In₆PAs₅ (space group R3) / GGA-PBEsol / formation enthalpy -0.19 eV/atom
SrMnTeO₆ (space group P312) / GGA-PBEsol / formation enthalpy -1.89 eV/atom
Ru4RhPt3 (space group P4mm) / PET-OMAD-S (machine-learned potential) / formation enthalpy 0.04 eV/atom
ordered YAgTe₀.₅S₁.₅ (space group Cm) / PET-OMat-S (machine-learned potential) / formation enthalpy -1.23 eV/atom
Zr₆CN₃ (space group C2) / r²SCAN / formation enthalpy -1.45 eV/atom
Ti₄Ag₃Au₃ (space group Cmmm) / N12 (remark: doubtful: it includes the strain energy of another functional's geometry) / formation enthalpy -0.10 eV/atom
Ta₆Mo (space group I4/mmm) / HSE (remark: doubtful: it includes the strain energy of another functional's geometry) / formation enthalpy -0.06 eV/atom
Ni₅GeS₂ (space group I4/mmm) / SevenNet-l3i5 (machine-learned potential) (remark: doubtful: it includes the strain energy of another functional's geometry) / formation enthalpy -0.34 eV/atom
Hf₂CoSn (space group P2₁/m) / optB88-vdW (remark: doubtful: it includes the strain energy of another functional's geometry) / formation enthalpy -0.34 eV/atom
Ca3Cu7MgZn (space group R-3m) / r²SCAN / formation enthalpy -0.10 eV/atom
Cd4Se2STe (space group Cm) / r²SCAN / formation enthalpy -0.69 eV/atom
ScPd₃Au₃ (space group R3̄) / r²SCAN / formation enthalpy -0.51 eV/atom